| Compound | Case | Theory | Remark | Initial-state Si 2p binding-energy shift caused by the defect (one atom 3.2 Å from the defect's centre) [eV] | Initial-state O 1s binding-energy shift caused by the defect (one atom 3.3 Å from the defect's centre) [eV] | Initial-state Si 2p binding-energy shift caused by the defect (one atom 3.3 Å from the defect's centre) [eV] | Initial-state Si 2p binding-energy shift caused by the defect (one atom 3.7 Å from the defect's centre) [eV] | Initial-state Si 2p binding-energy shift caused by the defect (mean over 2 atoms 3.8 Å from the defect's centre) [eV] | Initial-state Si 2p binding-energy shift caused by the defect (mean over 2 atoms 4.0 Å from the defect's centre) [eV] |
|---|---|---|---|---|---|---|---|---|---|
| 1.5% biaxially compressed SiO2/Si(001) | O vacancy (charge 0; 0.4 Å into the Si from the interface; nearest its centre are Si at 1.3 Å, Si at 1.4 Å and O at 2.4 Å) in a stack | PBEsol on HSE06 geometries | atoms' shifts narrowly missed their lab check; one small model of the interface | 0.10 | 0.07 | 0.09 | -0.06 | -0.03 | 0.14 |